{"compound": "rhombohedral Pt2NiTi3", "space_group": "R3m", "method": "r²SCAN", "E_form [eV per atom]": -0.45}
{"compound": "AgCS3", "space_group": "R-3c", "method": "PBEsol", "E_form [eV per atom]": 0.22}